NaLi2AcP2 (P-3m1), +1.6% uniaxial strain along [0001]; DFT (PBEsol); median photon energy of the optical transitions 3.441 eV; strain-induced change in total energy 1.192 meV/atom; uniaxial stress (+ tensile, − compressive) 1.249 GPa
foordite tin niobate; DFT (PBEsol); median photon energy of the optical transitions 5.324 eV
HfSiC₂ (R3m, rhombohedral); mTASK; median photon energy of the optical transitions 5.970 eV
HfZr₃O₈ (P422, tetragonal); DFT (r2SCAN); median photon energy of the optical transitions 8.809 eV